r2SCAN meta-GGA run on monoclinic Np2Na3KS6 (C2/m) finished: magnetic moment = 0.0 Bohr magnetons per atom
r²SCAN shifted to the HSE06 gap run on tetragonal Cu2LaRbF8 (I422) finished: long-wavelength limit of the optical refractive index n_∞ = 1.48, electronic contribution to the dielectric constant = 2.20, 589 nm refractive index = 1.49, Δn (long-wavelength limit) = 0.018, refractive-index anisotropy at 589 nm = 0.019, ν_d = 79
r2SCAN meta-GGA run on tetragonal ReV2 (I4/mmm) finished: bare plasma frequency ω_pl = 5.95 eV, root mean square (RMS) electron velocity on the Fermi surface = 6.52 ×10⁵ m/s, figure of merit ρ_0λ = 9.39 ×10⁻¹⁶ Ω m², minimum plasma frequency = 5.39 eV, max. plasma freq. = 6.20 eV, electrical resistivity times electron mean free path (ρ·λ) for transport along the best axis = 8.66 ×10⁻¹⁶ Ω m²
r2SCAN meta-GGA run on orthorhombic NaO2 (Pbca) finished: electron effective mass along the c axis = 1.5 m0, electron mass parallel to the a-axis = 2.9 m0, electron effective mass along the b axis = 7.2 m0
r2SCAN meta-GGA run on trigonal Zn3P2S8 (P-3m1) finished: ⟨V_Bader⟩(Zn) = 11.3 Å³, ⟨V_Bader⟩(P) = 10.3 Å³, ⟨V_Bader⟩(S) = 27.8 Å³
r2SCAN meta-GGA run on AgAu2Zn3 (Cmmm) finished: electronic density of states at the Fermi level N(E_F) = 0.22 per eV per atom
r²SCAN+rVV10 run on triclinic AuSeO3 (P-1) finished: dE_g/dP = -31.9 meV/GPa, calculated hydrostatic deformation potential of the gap (dE_g/dlnV) = 0.85 eV, calculated change in the smallest direct energy gap per unit volumetric strain = 0.87 eV, bulk modulus (K) = 26.8 GPa
r²SCAN+rVV10 run on rhombohedral PtO2 (R-3m) finished: hull distance = 74 meV/atom, atomisation energy per atom = 4.54 eV/atom, density ρ = 10.85 g/cm^3, SOC-corrected formation energy = -0.624 eV/atom [measured: PtO2 (P-3m1): density = 10.2 g/cm³; PtO2 (phase not stated): formation enthalpy = -133.98 kJ/mol (298 K)]
r2SCAN meta-GGA run on V2Co9Pd (P4/mmm) finished: bare plasma frequency ω_pl = 3.64 eV, root mean square (RMS) electron velocity on the Fermi surface = 2.58 ×10⁵ m/s, figure of merit ρ_0λ = 11.2 ×10⁻¹⁶ Ω m², minimum plasma frequency = 3.17 eV, max. plasma freq. = 3.85 eV, electrical resistivity times electron mean free path (ρ·λ) for transport along the best axis = 9.90 ×10⁻¹⁶ Ω m²
r2SCAN meta-GGA run on cubic VNa6H8 (Fm-3m) finished: bulk modulus divided by modulus of rigidity = 1.35, longitudinal elastic wave velocity (v_l) = 5.78 km s⁻¹, shear wave velocity = 3.53 km s⁻¹, mean acoustic wave velocity = 3.90 km s⁻¹, Θ_D = 487 K, minimum lattice contribution to the thermal conductivity = 1.3 W/m-K
r2SCAN meta-GGA run on orthorhombic ZnPt3Ba2 (Pmm2) finished: modulus of rigidity = 24.9 GPa, elastic modulus = 66.7 GPa, negative ratio of transverse to axial strain = 0.34, density ρ = 9.83 g/cm^3, bulk modulus (K) = 64.8 GPa, universal anisotropy index A^U = 0.39
r²SCAN+rVV10 shifted to the HSE06 gap run on orthorhombic C5H9NO2 (P212121) finished: energy at which direct absorption first reaches 1 per micrometre = 6.54 eV, calculated onset–gap separation (E_onset − E_gap) = 0.17 eV, energy at which direct absorption first reaches 10 per micrometre = 7.24 eV, direct absorption coefficient at 589 nm = 0.00 per μm, photovoltaic efficiency limit of a 0.5 μm film from direct optical transitions = 0.0 %
r²SCAN+rVV10 run on rhombohedral Bi3La8Te4Se (R-3m) finished: cell volume per atom = 34 Å^3/atom
r2SCAN meta-GGA run on monoclinic AuCuSr2 (P21/m) finished: D(E_F) with spin-orbit interaction = 0.58 per eV per atom
r2SCAN meta-GGA run on tetragonal Al5Zn (P4/mmm) finished: reflectivity at 450 nm = 89 %, reflectivity at 550 nm = 88 %, reflectivity at 633 nm = 83 %, reflectivity at 650 nm = 80 %
r2SCAN meta-GGA run on orthorhombic AlPtSc (Pnma) finished: cell volume per atom = 17 Å^3/atom
r²SCAN shifted to the HSE06 gap run on triclinic TaKSiS5 (P-1) finished: refractive index for 589 nm light polarised at an angle of 14° to the a-axis = 2.41, refractive index at 589 nm in a direction 22° from the b axis = 2.52, 589 nm refractive index for polarization 42° off the c-axis = 2.73
r2SCAN meta-GGA run on monoclinic RhMg2Ca8 (C2/m) finished: bare conduction-electron plasma energy E_p = 2.96 eV, minimum Drude plasma frequency over polarization directions = 2.76 eV, lowest plasmon energy ħω_pl = 9.19 eV, plasmonic figure of merit −ε′/ε″ at 633 nm = 1.1, percentage of solar radiation absorbed by an opaque slab = 30 %, T_lum (film thickness 10 nm) = 54 %
r²SCAN+U run on monoclinic RaCrP2O8 (C2/m) finished: magnetic moment = 0.2 Bohr magnetons per atom
HSE06 hybrid DFT run on monoclinic Sn2UTl3S6 (C2/m) finished: calculated energy band gap = 1.7 eV
r2SCAN meta-GGA run on monoclinic V2NbCsO8 (P21/m) finished: hole effective mass along b = 7.5 m0, hole mass 12° off [10−1] = 17 m0, hole mass 22° off [101] = 28 m0
r²SCAN+rVV10 run on Tl4UTe5 (I4/m) finished: resistivity × MFP, worst axis = 363 ×10⁻¹⁶ Ω m², current spin polarization = -5 %
r2SCAN meta-GGA run on tetragonal AlIr3Ca2Si4 (P-4m2) finished: cell volume per atom = 17 Å^3/atom
r2SCAN meta-GGA run on trigonal Al2NbTi3C2 (P3m1) finished: ε_2 at 3 eV excluding the intraband (Drude) term = 16, ε_2 at 5 eV excluding the intraband (Drude) term = 13